gaseous Rh(chd), name: (1,3-cyclohexadiene)rhodium by ωB97M-V without VV10//ωB97X-D3(BJ) (remark: not checked against measurements) -> mean static electronic polarizability 15.1 Å³
gaseous IrCp(CO)(SMe2), name: carbonyl(cyclopentadienyl)(dimethyl sulfide)iridium by ωB97M-V without VV10//ωB97X-D3(BJ) (remark: not checked against measurements) -> mean static electronic polarizability 22.8 Å³
gaseous ZnH(SiH3), name: hydrido(silyl)zinc by ωB97M-V without VV10//ωB97X-D3(BJ) (remark: not checked against measurements) -> mean static electronic polarizability 8.98 Å³
gaseous B(NH3), name: ammineboron by ωB97M-V without VV10//ωB97X-D3(BJ) (remark: not checked against measurements) -> mean static electronic polarizability 7.28 Å³
gaseous W(CO)5(NCMe), name: (acetonitrile)pentacarbonyltungsten by ωB97M-V without VV10//ωB97X-D3(BJ) (remark: not checked against measurements) -> mean static electronic polarizability 25.2 Å³
gaseous TiH4, name: titanium tetrahydride by ωB97M-V without VV10//ωB97X-D3(BJ) (remark: not checked against measurements) -> mean static electronic polarizability 6.95 Å³
gaseous SnH(SiH3), name: hydrido(silyl)tin by ωB97M-V without VV10//ωB97X-D3(BJ) (remark: not checked against measurements) -> mean static electronic polarizability 12.2 Å³
gaseous HSO2, name: hydridodioxosulfur by ωB97M-V without VV10//ωB97X-D3(BJ) (remark: not checked against measurements) -> mean static electronic polarizability 4.36 Å³
gaseous Nb(OEt)2, name: diethoxoniobium by ωB97M-V without VV10//ωB97X-D3(BJ) (remark: not checked against measurements) -> mean static electronic polarizability 18.2 Å³
gaseous CoF2Cl, name: chlorodifluorocobalt by ωB97M-V without VV10//ωB97X-D3(BJ) (remark: not checked against measurements) -> mean static electronic polarizability 6.84 Å³
gaseous Ti(NH2)(NMe2)2, name: amidobis(dimethylamido)titanium by ωB97M-V without VV10//ωB97X-D3(BJ) (remark: not checked against measurements) -> mean static electronic polarizability 18.3 Å³
gaseous Nb(SH)5, name: pentakis(sulfanyl)niobium by ωB97M-V without VV10//ωB97X-D3(BJ) (remark: not checked against measurements) -> mean static electronic polarizability 24.3 Å³
gaseous Zr(NMe2)4, name: tetrakis(dimethylamido)zirconium (TDMAZ) by ωB97M-V without VV10//ωB97X-D3(BJ) (remark: not checked against measurements) -> mean static electronic polarizability 27.8 Å³
gaseous GeMe2I2, name: diiododimethylgermane by ωB97M-V without VV10//ωB97X-D3(BJ) (remark: not checked against measurements) -> mean static electronic polarizability 19.0 Å³
gaseous MoCl2, name: molybdenum dichloride by ωB97M-V without VV10//ωB97X-D3(BJ) (remark: not checked against measurements) -> mean static electronic polarizability 10.7 Å³
gaseous Zr(NCO)4, name: tetrakis(isocyanato)zirconium by ωB97M-V without VV10//ωB97X-D3(BJ) (remark: not checked against measurements) -> mean static electronic polarizability 20.5 Å³